DFT results

SnZr$_{2}$CGe$_{2}$ (I$\bar{4}$m2) was studied in DFT (r2SCAN), where its density of states within about 0.2 eV of the Fermi energy equals 0.381 states/eV per atom.
NbC (P6$_{3}$/mmc) was studied in DFT-LDA, where its density of states within about 0.2 eV of the Fermi energy equals 0.486 states/eV per atom and its mean magnitude of the group velocity on the Fermi surface equals 4.264 10⁵ m/s.
Within vdW-DF-cx, WVS2Se2 (P3m1) (+1% biaxial strain in the (0001) plane) is found to have a density of states within about 0.2 eV of the Fermi energy of 0.270 states/eV per atom, a near-E$_{F}$ spin polarization of -49.93 % and a maximum spin magnetic moment on a single atom of 0.842 μB.
ThCr2Si2-type SrCo$_{2}$P$_{2}$ was studied in DFT (PBE), where its density of states within about 0.2 eV of the Fermi energy equals 0.654 states/eV per atom, its near-E$_{F}$ spin polarization equals 29.75 %, its maximum spin magnetic moment on a single atom equals 0.399 μB, its direction-averaged Drude plasma frequency equals 4.104 eV, its unscreened plasma energy in the basal plane equals 4.549 eV and its Drude plasma frequency for light polarized along c equals 3.024 eV.
NaGa4 (I4/mmm) (-2.4% biaxial strain in the (001) plane) was studied in DFT (r2SCAN), where its density of states within about 0.2 eV of the Fermi energy equals 0.166 states/eV per atom, its energy difference ΔE with respect to the unstrained lattice equals 9.153 meV/atom and its ⟨σ$_{∥}$⟩ (tension positive) equals -3.040 GPa.
Ba2RuSnO6 (#123) (biaxially strained by +1% in the (001) plane) was studied in DFT (PBE) (remark: doubtful: the run may have ended in a false, metastable or unconverged electronic or spin state), where its density of states within about 0.2 eV of the Fermi energy equals 0.485 states/eV per atom and its maximum spin magnetic moment on a single atom equals 0.000 μB.
Ni$_{2}$Si$_{3}$ (P$\bar{3}$m1) was studied in DFT (PBE), where its density of states within about 0.2 eV of the Fermi energy equals 0.450 states/eV per atom.
Within rev-vdW-DF2, W$_{2}$O$_{5}$ (Cmmm) is found to have a density of states within about 0.2 eV of the Fermi energy of 0.265 states/eV per atom.
Within DFT (PBE), Ta$_{2}$VSi$_{6}$ (C222) is found to have a density of states within about 0.2 eV of the Fermi energy of 0.401 states/eV per atom.
Zn$_{5}$Sn (R32) (pressure: 5 GPa) was studied in DFT-LDA, where its density of states within about 0.2 eV of the Fermi energy equals 0.242 states/eV per atom.
W$_{2}$Ag (Fmmm) (uniaxially strained by +1.5% along [100]) was studied in SCAN, where its density of states within about 0.2 eV of the Fermi energy equals 0.672 states/eV per atom and its mean magnitude of the group velocity on the Fermi surface equals 5.472 10⁵ m/s.
Within PW91, post-perovskite CaIrO$_{3}$ (+0.8% equibiaxial strain in (001)) is found to have a density of states within about 0.2 eV of the Fermi energy of 0.609 states/eV per atom.
Within DFT (PBEsol), hcp Ag (P6$_{3}$/mmc) (-1.5% equibiaxial strain in (0001)) is found to have a density of states within about 0.2 eV of the Fermi energy of 0.289 states/eV per atom, a mean magnitude of the group velocity on the Fermi surface of 13.06 10⁵ m/s and a ⟨σ$_{∥}$⟩ (tension positive) of -3.324 GPa.
TiCo2Ni (P4/mmm) (+0.8% biaxial strain in the (100) plane) was studied in DFT-LDA, where its density of states within about 0.2 eV of the Fermi energy equals 1.094 states/eV per atom, its mean magnitude of the group velocity on the Fermi surface equals 2.219 10⁵ m/s, its near-E$_{F}$ spin polarization equals -30.89 % and its maximum spin magnetic moment on a single atom equals 0.751 μB.
Within DFT-LDA, Sr$_{2}$ZrRuO$_{6}$ (I4/m) is found to have a density of states within about 0.2 eV of the Fermi energy of 0.310 states/eV per atom, a near-E$_{F}$ spin polarization of -65.93 % and a maximum spin magnetic moment on a single atom of 1.027 μB.
Within DFT (PBE), La$_{2}$MnAlO$_{6}$ (R$\bar{3}$) (in the La$_{2}$MnFeO$_{6}$ lattice) is found to have a density of states within about 0.2 eV of the Fermi energy of 0.309 states/eV per atom, a near-E$_{F}$ spin polarization of 100 % and a maximum spin magnetic moment on a single atom of 3.587 μB.